crystal	space group	case	functional	remark	E_surf [J m-2]
HgCdO2	C2/m	(010) surface	r²SCAN	-	0.7
Cd2Si2BiP3	C2	(001) surface	r²SCAN+rVV10	may be polar	0.8